Calculated properties

Compound	Space group	Case	Functional	Result
MnB₂O₄	Pc	double counting: following, kelvin: 600	PBEsol+DMFT at 600 K	percentage of magnetic-ion-derived states at the poorer edge of the DMFT gap E_g, reported as 0 if E_g is zero or set by a wide band 61 %; mean persistent Mn moment (DMFT) 4.9 μ_B
Li4ZnF6	C2	compare: mixture	LDA against the same mixture	LDA energy relative to the mixture of competing phases 26 meV atom⁻¹
CdI2-type magnesium bromide	-	-	vdW-DF3-opt2	net magnetic moment μ 0.00 μ_B/atom
Ba3Mn2Ni4As6	I4mm	-	r2SCAN meta-GGA	maximum atomic magnetic moment μ_max 4.00 μ_B; μ_0M 0.00 T; modulus of the electron spin polarization P(E_F) 0.0 %; energy by which FM order is favored over the best competing order -365 meV per magnetic atom